Calculated properties

RuIrO4 (Cmmm) / PBEsol / density of states within about 0.2 eV of the Fermi level: 0.464 states/eV per atom
nickel monoaluminide (NiAl) (No. 166), (0001) in-plane biaxial strain of +0.8% / PBEsol / density of states within about 0.2 eV of the Fermi level: 0.405 states/eV per atom / mean Fermi velocity: 6.334 10⁵ m/s